First-principles data

* gas-phase dissociation SbPhCl2⁻ → SbPhCl⁻ + Cl: ωB97M-V//ωB97X-D3(BJ) (remark: not checked against measurements) energy of dissociation at 0 K 3.41 eV